DFT results

alpha-alumina [R-3c], Y-O pair (Y_Al–O_i), charge +1, spin 1/2, about C1 symmetry, nucleus: Al with 6 O at 1.77 to 1.96 Å, 1.79 Å from the atom with the most spin by DD-PBE0 on HSE06 geometries → quadrupole coupling constant CQ(²⁷Al) -9.31 MHz, net unpaired spin inside the atomic Voronoi polyhedron -0.004 electrons
germanium, Ti interstitial (Ti_i), at the measured lattice, charge +2, spin 1, about C3v symmetry, nucleus: Ge with 4 Ge at 2.44 to 2.57 Å and 1 Ti at 2.58 Å, 2.58 Å from the atom with the most spin, mean of 3 alike by PBEsol on HSE06 geometries (remark: the isotropic part lacks core polarization) → isotropic hyperfine coupling A_iso of the ⁷³Ge nucleus 0.27 MHz, ⁷³Ge axial hyperfine parameter b (defined by A∥ = a + 2b) 0.25 MHz
[Mg(C2H4NO2)(H2O)4]⁺(aq) = [Mg(C2H4NO2)(OH)(H2O)3](aq) + H⁺(aq), ligand, in any protonation state: glycinate by PBE0-D3(BJ)/SMD//B3LYP-D4 with no outer waters and a literature proton hydration energy (remark: the same calculation in ωB97M-V/SMD missed its lab check; the method's mean absolute error on like measurements is 4.1 log units) → pKa value at 25 °C 15.5
3C-silicon carbide, Cr interstitial (Cr_i), charge +1, 5 unpaired electrons, no free-carrier scattering, 1e20 defects/cm³ by r2SCAN + T-matrix and Boltzmann transport (remark: this method missed its lab check on dopants that give free carriers; the defect's scattering is probably a little low; leaves out scattering by the defect's spin or reorientation; may not be converged in the phonon mesh) → κ_lat at 300 K with defect-induced IFC changes alone (defect mass set to zero) 306 W/(m·K)
hydroxylated monoclinic ZrO2(-111), with 4.5 bridging OH per nm², C atom (in C10H10ClHf; bonded to H, 2 C and Hf; one of 10 alike) of reacted HfCp2Cl2 (split into C10H10ClHf (on O) and Cl (on Zr)), coverage 0.75 per nm² by HSE06 ΔSCF on r2SCAN+rVV10 geometries (remark: its lab check passed, but had no case like this; other products may be lower) → C 1s core ionization energy (relative to the vacuum level of the surface with no adsorbate, calibrated using one experimental peak) 290.04 eV
oxygen vacancy in amorphous gallium–tin oxide (Ga:Sn atomic ratio 1:1), Fermi level at the conduction band minimum, against ½O2 by DD-PBE0 (remark: a learned potential made the glass; not checked against measurements) → SD of E_form over sites (charge state +2) 0.88 eV
oxidative reaction of H2O2 with the Si–H bond of the silicon model cluster SiH(SiH3)F–H in aqueous medium, 3 further explicit waters, etchant at 1 mol/L, multistep oxidation by ωB97M-V/C-PCM//B3LYP-D4 (remark: this method missed its lab check; the change with temperature is unreliable) → log₁₀(k_TST/s⁻¹) per bond (80 °C, [etchant] = 1 M) -6.6
bare monoclinic HfO2(-111), surface Hf atom (bonded to H and 6 O; 0.9 Å below the adsorbate-free surface's top heavy atom; one of 2 alike) beside intact adsorbed SiH4, coverage 0.76 per nm² by HSE06 ΔSCF on r2SCAN+rVV10 geometries (remark: its lab check passed, but had no case like this; its calibration, in a metal, may not carry over; at best metastable, as a reacted form is lower; less sure for a transition metal in a compound) → Hf 4f7/2 core ionization energy (relative to the vacuum level of the surface with no adsorbate, calibrated using one experimental peak) 21.44 eV
AlN(0001), with NH2 on three in four of the top Al atoms and NH3 on the rest, surface N atom (bonded to 2 H, N and Al; donating an H bond to N; 0.2 Å below the adsorbate-free surface's top heavy atom; one of 2 alike) beside reacted ClF3 (split into ClF2 (with no bond to the surface) and F (on H)), coverage 1.00 per nm² by PBEsol ΔSCF on r2SCAN+rVV10 geometries (remark: its lab check passed, but had no case like this; the slab has an unscreened polarization field; the slab's own field lowers the top's lines by roughly 0.55 eV against the substrate's; other products may be lower) → N 1s core ionization energy (relative to the vacuum level of the surface with no adsorbate, calibrated using one experimental peak) 403.56 eV, ΔEB(N 1s) relative to the substrate line 2.71 eV
calcium fluoride [Fm-3m], decohesion between adjacent (100) planes, fluorite-type structure, a cut that shares one atomic plane's atoms between the two sides, with F outermost on both sides by PBEsol on rescaled r2SCAN geometries (remark: not checked against measurements; may depend on the slab's thickness) → relaxed W_sep (1×1 cell, total for the two surfaces) 1.816 J/m^2
bare W(110), Cl atom (bonded to 3 W of the surface; one of 3 alike) of reacted PCl3 (split into P (on W) and 3 × Cl (on W)), coverage 0.88 per nm² by PBEsol ΔSCF on r2SCAN+rVV10 geometries (remark: not checked against measurements; other products may be lower) → Cl 2p3/2 binding energy shift relative to Cl bonded to P in gas-phase PCl3 (work function of the adsorbate-free surface added) -1.84 eV
bare hexagonal La2O3(0001), gain peak (mostly the umbrella of CH3 bonded to Si) in the infrared difference spectrum (after less before, reacting groups only, field normal to the surface, 20 cm-1 line width) of the step SiMe3(NMe2) → SiMe3* + NMe2*, 1.2 nm² cell by r2SCAN+rVV10 (remark: such values missed their lab check in r2SCAN+rVV10; the product may have lower forms) → harmonic vibrational wavenumber ν̃ 1278 1/cm
aqueous cleavage of the Si-O bond of Si(OH)3-OH by water (helped by ethylenediamine), 3 further explicit waters, etchant at 1 mol/L, associative path by ωB97M-V/SMD//B3LYP-D4 (remark: this method missed its lab check) → relative Gibbs energy of the pre-reactive complex (25 °C, separated reactants as zero) 1.6 kJ/mol, G(TS1) − G(separated reactants) for Si–O bond formation with H transfer at 25 °C 51.3 kJ/mol, ΔG(INT) vs. separated reactants (adduct, 25 °C) 32.6 kJ/mol, relative Gibbs energy of TS2 at 25 °C (Si-O cleavage and 2 H transfers, separated reactants set to zero) 51.3 kJ/mol, Gibbs free energy of the product complex relative to the separated reactants at 25 °C 1.8 kJ/mol
gallium nitride, Au interstitial (Au_i), charge 0, spin 1/2, about C1 symmetry, nucleus: Ga with 2 N at 1.90 to 1.91 Å, 1 Au at 2.29 Å and 3 Ga at 2.50 to 2.72 Å, part of the defect and with the most spin by PBEsol on HSE06 geometries (remark: the isotropic part lacks core polarization) → A_iso(⁶⁹Ga) 2659 MHz, anisotropic part (A∥ − a_iso)/2 of the ⁶⁹Ga hyperfine interaction 76.9 MHz
amorphous SiOₓ with x = 1.75 (modelled as Si40O70), one He atom, at one cell's lowest site, centred 3.12 Å from the nearest atom of the undisturbed glass, closest contact He to O 3.12 Å, at rest by r2SCAN+rVV10 (remark: the glass is a bond-switching model; a structure isn't fully relaxed) → ω_harm of the guest (highest mode, fixed host) 80 1/cm
bare Ni(111), ordered monolayer of the carboxylic acid C13H26O2 (R-COOH → RCOO* + ½ H2, R = dodecyl) by optB88-vdW on rev-vdW-DF2 geometries (remark: not checked against measurements; a small difference, which magnifies errors) → ΔE_rxn per additional molecule for a coverage change from 3.85 to 4.81 nm⁻² (exothermic if negative) -2.5 eV, ΔE_rxn per additional molecule for a coverage change from 4.81 to 5.50 nm⁻² (exothermic if negative) -2.0 eV
reaction Ti(C6H6)2* → Ti(cyclo[CCHCHCHCHCH])(C6H6)* + H* on Si-terminated C54-TiSi2(111) precovered with 8.8 Cl per nm², 1.82 nm² cell by RPBE//rev-vdW-DF2 (remark: the layer has a lower arrangement that the search missed; the barrier may be far too high, as the path may not begin at the reactant's lowest pose; the surface itself rearranges; the layer rearranges into a higher form than its reference, and a lower one may exist; may include a further rebuilding of the surface; only an estimate, as no saddle converged; it binds differently on the clean surface) → ΔEa,app (covered − clean), with gas-phase reference states 0.72 eV
CF3CO* on I-precovered Ir(111), 2.9 I nm⁻², 1.03 nm² cell by rev-vdW-DF2 (remark: this method missed its lab check on clean surfaces) → ΔE_form (ref. H2O(g), CH4(g), HF(g), H2(g)) 3.56 eV, weakening of adsorption relative to the clean surface (positive if weaker) -0.07 eV
clean (111) surface of copper, C atom (bonded to 3 H and O; one of 3 alike) of intact adsorbed Si(nPr)(OMe)3, coverage 0.67 per nm² by r2SCAN ΔSCF on r2SCAN+rVV10 geometries (remark: not checked against measurements) → core-level C 1s binding-energy shift (relative to C bonded to 3 H and O in gaseous Si(nPr)(OMe)3, a mean over 3 such atoms, after adding the adsorbate-free surface's work function) -0.72 eV, initial-state part of the C 1s shift (relative to C bonded to 3 H and O in gaseous Si(nPr)(OMe)3, a mean over 3 such atoms, after adding the adsorbate-free surface's work function) 1.49 eV, final-state (screening) part of the C 1s shift (relative to C bonded to 3 H and O in gaseous Si(nPr)(OMe)3, a mean over 3 such atoms, after adding the adsorbate-free surface's work function) -2.21 eV
glassy La2Si2O7, reaction La-O + NH3 → La-NH2 + H-O of one molecule with one La-O bond, at one 2.36 Å bond picked for a low transition state, with the attacked La bonded to 7 O, and the leaving O to 3 La at angles of 109° and 110° to the bond by PBE0-D3(BJ) on r2SCAN+rVV10 geometries (remark: a learned potential made the glass; the attacked bond doesn't fully break) → calculated transition-state band gap at Γ 6.32 eV, calculated supercell band gap at Γ in the product state 6.20 eV
α-cristobalite SiO2(101) surface with 4.9 single silanol groups/nm², reaction Ge-O-H* + ZnEt2 → Ge-O-ZnEt* + C2H6 (next cycle's ligand exchange; following O-H* + GeCl4 → O-GeCl3* + HCl and then O-GeCl3* + H2O → O-GeCl2(OH)* + HCl and then O-GeCl2(OH)* + H2O → O-GeCl(OH)2* + HCl and then O-GeCl(OH)2* + H2O → O-Ge(OH)3* + HCl; the grafted Ge is bonded to one O of the surface), 1.63 nm² cell by transition-state theory on HSE06-D3(BJ)//r2SCAN+rVV10 with a ωB97M-V cluster correction (remark: r2SCAN+rVV10 missed its lab check on barriers) → log10 of the reaction rate per free site (s⁻¹) from the gas phase at 1 Torr and 100 °C -1.0, log10 of the reaction rate per free site (s⁻¹) from the gas phase at 1 Torr and 200 °C -0.7, log10 of the reaction rate per free site (s⁻¹) from the gas phase at 1 Torr and 300 °C -0.5, log10 of the reaction rate per free site (s⁻¹) from the gas phase at 1 Torr and 400 °C -0.3, log10 of the rate constant (s⁻¹) for reaction from the adsorbed state at 100 °C 1.4, log10 of the rate constant (s⁻¹) for reaction from the adsorbed state at 200 °C 3.7
shorted capacitor of monoclinic (P21/c) Hf0.5Zr0.5O2 (001) between RuAl(110) electrodes, 8 cation planes thick, ordered alloy, clamped to the polar phase's lattice, twofold axis a along the polar phase's long axis, CsCl-type RuAl strained to fit the film, abrupt single-domain model by LDA on r2SCAN+rVV10 geometries (remark: not checked against measurements) → total energy referenced to the corresponding polar-phase capacitor -23 meV per formula unit, energy relative to the polar capacitor attributable to the two interfaces plus the field 0.17 J/m^2
wurtzite GaN with Be on 12.5% of the cation sites and Ti on 12.5% of the cation sites, stress-free, one quasi-random Ga36Be6Ti6N48 cell, lowest unconstrained path found for polarization reversal in 48 formula units by HSE06 on r2SCAN+rVV10 geometries → calculated bandgap (at the transition state) 2.76 eV
gas-phase conversion of IrCl3 to Ir(SiCl3)Cl2 via silylation by SiHCl3 with release of HCl by PBE0-D3(BJ)//ωB97X-D3(BJ) (remark: not checked against measurements; strong spin-orbit coupling is left out) → ΔH‡ (298 K, triplet path, vs. separated reactants) -59.7 kJ/mol